First-principles data

Task: estimate the transition-state theory on optB88-vdW//r²SCAN+rVV10 result for the reaction O-H* + MoCl5 → O-MoCl4* + HCl at a full inhibitor layer of acetylacetone (enol) (bound by Hacac + OH* → C5H7O2* + H2O; 3.3 per nm²) on amorphous HfO2 with 6.7×10¹⁴ OH/cm² (1.19 nm² cell, gas at 10 Pa) (remark: not checked against measurements; a product has no bond to the surface, and might desorb; a surface atom is drawn up, over an unknown barrier; an electron may have moved between the precursor and the surface; from a constrained structure, not a true saddle; one patch of a glass that a learned potential made; the adsorbed precursor is ionized, so this holds only at about one per cell; with estimated vibrations).
Answer: base-10 logarithm of the per-site net rate in s⁻¹ at 250 °C, assuming no competing reactions -3.0, base-10 logarithm of the per-site net rate in s⁻¹ at 400 °C, assuming no competing reactions -2.8 and base-10 logarithm of the per-site net rate in s⁻¹ at 550 °C, assuming no competing reactions -2.6